compound & space group & case & functional & result \\
\hline
tetragonal ZrPt5Zn4 & P4/mmm & (110) surface, 8.2-Å-thick slab & r²SCAN+SOC & calculated band gap 0.00 eV \\
tetragonal MoIr2Al & P4/mmm & (110) surface, 8.0-Å-thick slab & HISS & work function 4.83 eV \\